Simulation summary

GGA-PBE gives Ga3AlP2As2 (Amm2) (+1.2% uniaxial strain along [010]) a strain-induced change in total energy of 1.025 meV per atom and an axial stress under uniaxial loading (tensile positive) of 1.365 GPa.
r²SCAN gives SnSi2O6 (C222) (+1.5% biaxial strain in the (001) plane) a computed direct band gap of 3.965 eV.
GGA-PBEsol predicts that a sheet of Hf$_2$SSe$_3$ has a computed bandgap of 0.55 eV.
rSCAN gives Ag$_3$SCl (R3) an effective mass of electrons of 0.24 mₑ.
GGA-PBEsol gives Sr2SnTiO6 (P4/mmm) (at 12 GPa) (remark: doubtful) a direction-averaged hole mass m$_h$ (harmonic mean) of 1.035 mₑ.
GGA-PBE predicts that Sn3CGe2 (I-4m2) (+0.75% biaxial strain in the (001) plane) has a volume per atom of 25.1 Å3/atom.
r²SCAN predicts that a sheet of Ge$_2$SeTe (ε$_{biax}$ = +2% in plane) has a valence band maximum below the vacuum level of 4.60 eV.
GGA-PBEsol gives CuFeLa$_4$O$_8$ (Cmmm) ((010) plane strained biaxially by -1.6%) a maximum first-shell bond length around iron of 1.866 Å and an ε$_{zz}$ (z normal to the (010) plane) of 1.204 %.
WC predicts that niobium phosphide (Fm-3m) has a heat of formation of -0.69 eV atom⁻¹.
GGA-PBE gives MoRuSe2Te2 (P2/m) a computed bandgap of 0.00 eV.
GGA-PBEsol gives Bi$_2$Au (Fm-3m) (fixed AuIn$_2$ cell) an average DOS within approximately ±0.2 eV of the Fermi level of 0.228 states/eV per atom and a Fermi-surface average of v$_F$ of 14.31 10⁵ m/s.
GGA-PBEsol predicts that WZrN$_2$ (P-3m1) has an average DOS within approximately ±0.2 eV of the Fermi level of 0.283 states/eV per atom and a Fermi-surface average of v$_F$ of 3.963 10⁵ m/s.
WC gives HfC (Fm-3m) (on the lattice of TiC) an average DOS within approximately ±0.2 eV of the Fermi level of 0.122 states/eV per atom, a Voigt–Reuss–Hill shear modulus of 290.9 GPa, an E$_{VRH}$ of 740.1 GPa, an elastic modulus C$_{11}$ of 1176 GPa, an elastic modulus C$_{12}$ of 224.2 GPa and an elastic modulus C$_{44}$ of 206.9 GPa. Measurements on unstrained HfC (B1 NaCl, Fm-3m) find a shear modulus of 193 GPa. Measurements on unstrained HfC (rock salt, Fm-3m) find a Young's modulus of 424 GPa.
MACE-MPA-0 (machine-learned potential) gives Al$_3$Ga$_3$N$_5$P (Cm) ((001) plane strained biaxially by +1.5%) a strain-induced change in total energy of 4.424 meV per atom and an average in-plane normal stress (+ tensile, − compressive) of 3.676 GPa.
GGA-PBE predicts that ZrTi6N7 (R-3m) (at 5 GPa) has an a of 3.024 Å, a c-axis length of 51.88 Å, a D$_{calc}$ of 5.779 g cm⁻³, an average distance from each atom to its closest neighbor of 2.127 Å, a shortest N–neighbor distance in the first coordination shell of 2.110 Å and a maximum first-shell bond length around nitrogen of 2.245 Å.
GGA-PBEsol predicts that GeSi$_2$ (P-3m1) ((0001) plane strained biaxially by +2%) has a lowest ω$_{opt}$(Γ) (< 0 if imaginary) of 66.04 1/cm.